Computed values

## α-cristobalite SiO2(101) with 4.9 single silanols per nm², etch step (*O)3Si(OH) + H2O(g) + H2O(g) → (*O)2Si(OH)2 + *OH + H2O(g) (H2O breaking the Si-O back bond, with a second H2O as the proton's relay), 1.63 nm² cell
transition-state theory on rev-vdW-DF2//r2SCAN+rVV10 results
remark: r2SCAN+rVV10 missed its lab check on barriers; a higher saddle may lie on the way; the products lie above the transition state
log10 of the rate constant of crossing the barrier in s⁻¹ (from the adsorbed state, 25 °C): -14.3
log10 of the rate constant of crossing the barrier in s⁻¹ (from the adsorbed state, 250 °C): -3.0
log10 of the rate constant of crossing the barrier in s⁻¹ (from the adsorbed state, 600 °C): 3.1

## hydrogen-terminated Si(001)-2×1 surface with SB steps in the non-rebonded configuration, reaction Si3H8(g) + H* → SiH3* + Si2H6(g) (exchange with a surface group; the molecule's Si atom gives one of its own H atoms to the leaving group, and takes the surface's) at a surface Si atom at a step's edge, 4.73 nm² supercell
transition-state theory on ωB97M-V//r2SCAN+rVV10 with a CCSD(T) cluster correction results
remark: not checked against measurements
log10 of the rate constant of crossing the barrier in s⁻¹ (from the adsorbed state, 800 °C): 4.2
log10 of the rate constant of crossing the barrier in s⁻¹ (from the adsorbed state, 1000 °C): 5.5

## dimerized Si0.5Ge0.5(100) with OH at the Si end and H at the Ge end of each dimer, on alternating sides of the row, etch step (*Ge)(*GeH)(*Si)Si(OH) + H2O(g) + H2O(g) → (*Ge)(*Si)Si(OH)2 + *GeH2 + H2O(g) (H2O breaking the Si-Ge dimer bond, with a second H2O as the proton's relay), silicon atom with starting bonds of 1.66 Å to oxygen, 2.36 Å to silicon and 2.40 and 2.46 Å to germanium, losing the 2.46 Å bond, 1.22 nm² simulation cell
transition-state theory on HSE06-D3(BJ)//r2SCAN+rVV10 with a ωB97M-V cluster correction results
remark: r2SCAN+rVV10 missed its lab check on barriers; a higher saddle may lie on the way; one random arrangement of the alloy
log10 of the rate constant of crossing the barrier in s⁻¹ (from the adsorbed state, 25 °C): -6.4
log10 of the rate constant of crossing the barrier in s⁻¹ (from the adsorbed state, 250 °C): 0.9
log10 of the rate constant of crossing the barrier in s⁻¹ (from the adsorbed state, 600 °C): 4.6